According to r2SCAN, Ni substituting for Al in delafossite AgAlO2 (R-3m) (1 in 7) has a total magnetic moment per cell of 1 Bohr magnetons and a max. atomic spin moment m_s of 1.056 Bohr magnetons. According to HSE06, the (100) surface of Al4 Co2 Cu1 Ru1 (I4/mmm) (7.9 Å thick layer) has a calculated band gap E_g of 0.00 eV. At the PBEsol+DMFT level, aluminum-site thallium (Tl(Al)) in Al1 Ir1 Ni1 Zr1 (F-43m) (site fraction 1/8) shows a maximum long-time d-shell magnetic moment in the paramagnetic phase of 0.135 Bohr magnetons and a highest instantaneous on-site magnetic moment of the d electrons of 1.023 Bohr magnetons. At the PBEsol level, the (010) surface of In2 Pd1 Zr1 (Cmcm) (10.4 Å thick layer) shows a γ_surf of 1.21 J m⁻². According to PBEsol, a neutral iridium vacancy (V(Ir)) in Ir1 Rh3 (Pmmm) (iridium-rich, 32 atoms/cell) has a defect formation energy of 2.05 eV. At the r2SCAN level, O substituting for F (site 2 of 5) in K2HTiF7 (P21/m) (1 in 28) (remark: doubtful: the result may have an error that comes from the set-up or the analysis) shows a max. atomic spin moment m_s of 0.689 Bohr magnetons. At the HSE06 level, the (11-20) surface of C4 Mo1 Ti2 Zr1 (R3m) (6.2 Å thick layer) shows a workfunction of 3.46 eV. At the PBEsol level, the (10-10) surface of Ca2 Cu3 Ge1 (P63/mmc) (9.2 Å thick layer) shows a workfunction of 2.66 eV. At the PBEsol level, Al1 La1 Zn1 (C2/m) shows an electronic density of states near the Fermi level (within about 0.4 eV) of 0.601 states/eV per atom, a Hill shear modulus of 40.08 GPa, a Young's modulus (Voigt–Reuss–Hill average) of 97.93 GPa, a ν_VRH of 0.222, a longitudinal wave velocity of the polycrystalline aggregate of 4.411 km s⁻¹ and a transverse acoustic velocity v_T in polycrystalline form of 2.637 km s⁻¹. At the HSE06 level, the (100) surface of Ag1 Cu1 In2 Se4 (I-42m) (5.9 Å thick layer) (remark: doubtful: it includes the strain energy of another functional's geometry) shows a γ_surf of 0.75 J m⁻². At the BEEF-vdW level, a sheet of GeAsSe shows a calculated largest energy gap near the Fermi level of 0.622 eV and a calculated E_gap (HOMO-LUMO) of 0.622 eV. At the PBEsol level, ruthenium-site iron (Fe(Ru)) in L21 NbRu2Al (site fraction 1/16) shows an energy of substitution of 0.60 eV.